K2Mn2Br7 (P-1) by r2SCAN+U+rVV10 -> net magnetic moment 0.00 μB per atom
Ni-Au compound NiAu4 (C2/m) by r2SCAN meta-GGA -> net magnetic moment 0.00 μB per atom
chromium manganese ruthenium germanide CrMnRuGe (I-4m2) by r2SCAN meta-GGA -> net magnetic moment 0.20 μB per atom
AsBa6N (C2/m) by r2SCAN+rVV10 -> net magnetic moment 0.00 μB per atom
Ca8N3P2 (C2/m) by r2SCAN meta-GGA -> net magnetic moment 0.00 μB per atom
Cl2F8Rb (C2/m) by r2SCAN meta-GGA -> net magnetic moment 0.00 μB per atom
Cu2H2KO10S2 (C2/m) by r2SCAN meta-GGA -> net magnetic moment 0.06 μB per atom
Fe3(AsO4)2(O2)4 (P-1) by r2SCAN+U -> net magnetic moment 0.00 μB per atom
BrITh (P21/m) by r2SCAN+rVV10 -> net magnetic moment 0.00 μB per atom
rubidium silver ruthenium bromide Rb2AgRuBr6 (C2/m) by r2SCAN+rVV10 -> net magnetic moment 0.00 μB per atom
NaCrPuO6 (P21/c) by r2SCAN meta-GGA -> net magnetic moment 0.33 μB per atom
Cs2F7Po (C2/c) by r2SCAN meta-GGA -> net magnetic moment 0.00 μB per atom
lithium thallium neptunium sulfide LiTlNpS3 (Cmcm) by r2SCAN meta-GGA -> net magnetic moment 0.00 μB per atom
Ba3Ge2 (P4/mbm) by r2SCAN meta-GGA -> net magnetic moment 0.00 μB per atom
strontium lanthanum manganese oxide SrLaMnO4 (I4mm) by r2SCAN+U -> net magnetic moment 0.57 μB per atom
lanthanum technetium chloride La6TcCl10 (P1) by r2SCAN+rVV10 -> net magnetic moment 0.00 μB per atom